Computed values

crystal; space group; case; functional; result; experiment
ruthenium ditelluride; Pa-3, No. 205; -; PBEsol; "unit-cell parameter a 6.376 angstrom; ρ 9.128 g/cm^3; mean nearest-neighbour (NN) spacing 2.638 angstrom; average bond length from Te to its 4 closest atoms 2.686 angstrom"; a = 6.373 Å (pyrite type (C2)), density 9.066 g/cm³ (pyrite)
ordered Ge2.5Si0.5N4; I-4, No. 82; neutral missing nitrogen atom (next to 3 Ge), 28-atom supercell, referenced to the pure elements; PBE; defect formation enthalpy ΔHf 2.26 eV; -
HfSSe; -; bismuth at the hafnium position in a sheet, 14.3% Bi-doped; PBE; "thickness t measured between outermost atomic centres 3.135 angstrom; avg. dopant–NN distance (6 neighbors) 2.856 angstrom; per-atom area change ΔA/A0 2.263 %"; -
Sc3Y2N5(110) slab; I4/mmm, No. 139; slab thickness = 4.7 Å; PBEsol; conduction band minimum below the vacuum level 2.66 eV; -